Formula; Symmetry; Functional; Result
HgCuBa2TlO5; No. 107; r2SCAN+U; "average QTAIM charge of Tl 0.82 e; average QTAIM charge of Ba 1.56 e; average QTAIM charge of Cu 1.16 e; average QTAIM charge of Hg 0.71 e; average QTAIM charge of O -1.16 e"
Rb3Ce3HfS8; R-3m; r2SCAN+rVV10; "4p-projected electron count per Rb site in the occupied bands 6.0; mean energy of the filled rubidium 4p states measured from the valence band edge -11.81 eV; 5d-projected electron count per Ce site in the occupied bands 1.7; 4f-projected electron count per Ce site in the occupied bands 1.2; mean energy of the filled cerium 4f states measured from the valence band edge -0.32 eV; 5d-projected electron count per Hf site in the occupied bands 2.5"
InZnY4O; No. 63; r²SCAN; "average QTAIM charge of Y 1.51 e; average QTAIM charge of Zn -2.16 e; average QTAIM charge of In -2.32 e; average QTAIM charge of O -1.55 e"
InK2RbSb2; No. 72; r2SCAN+rVV10; atomic volume 40.9 Å3/atom
Ac3CeRb4S8; No. 166; r2SCAN+rVV10; CBM effective mass 15.00 m₀
Ta2Tl4S11; No. 2; r2SCAN+rVV10; "m_e* (DOS) 5.8 m₀; conduction band effective density of states N_c at 300 K 3.5e+20 cm⁻³; ΔE to next CB 0.01 eV; hole effective mass 1.8 m₀; density of states effective mass of holes 3.0 m₀; 300 K effective density of valence-band states N_V 1.3e+20 cm⁻³"
RuPtLi4O6; No. 5; r2SCAN shifted to the HSE06 gap; "n_∞ 2.31; ε_inf 5.36; refractive index n (λ = 589 nm) 2.52; optical birefringence (λ → ∞) 0.241; birefringence (λ = 589 nm) 0.642; lowest photon energy with direct absorption coefficient α_dir ≥ 1 μm⁻¹ 2.01 eV"
PdAu2Bi2Sb2; C2/m; r2SCAN+rVV10; "unscreened Drude plasma energy 5.40 eV; lowest of the three principal unscreened plasma energies 4.90 eV; lowest volume plasmon energy E_p 14.40 eV; Q_LSP (−ε′/ε″) at 633 nm 0.43; solar absorptance of an opaque sample 31 %; luminous transmittance T_lum for a 10 nm thin film 19 %"